DFT results

At the SCAN+rVV10 level, Zn3SiS2F6 [P-3m1] shows a heat of formation of -2.14 eV per atom.
According to BEEF-vdW, the Nb-Mo-Pt-Al compound NbMoPtAl5 [#25] has a heat of formation of -0.47 eV per atom.